Simulation summary

## an O vacancy with added N near the interface of amorphous Al2O3 on SnO(001), 1.1 Å into the amorphous Al2O3 from interface 1
r2SCAN+rVV10 results
remark: one site in one model; not checked against measurements
passivation reaction energy (negative if exothermic) exchanging atoms with N2 molecules (Fermi level at mid-gap of SnO): -1.76 eV
passivation reaction energy (negative if exothermic) from NH3, releasing 3/2 H2 (Fermi level at mid-gap of SnO): -0.77 eV

## model 2 of the a-SiO2/a-InGaZnO4 interface with a nearby O vacancy and added N, 1.3 Å from interface 2 on the amorphous InGaZnO4 side
HSE results
remark: one site in one model; a lower structure may be missing; includes a wider rearrangement of the stack; an unsure charge correction; not checked against measurements
passivation reaction energy (negative if exothermic) exchanging atoms with N2 molecules (Fermi level at mid-gap of amorphous InGaZnO4): 1.02 eV
passivation reaction energy (negative if exothermic) from NH3, releasing 3/2 H2 (Fermi level at mid-gap of amorphous InGaZnO4): 2.13 eV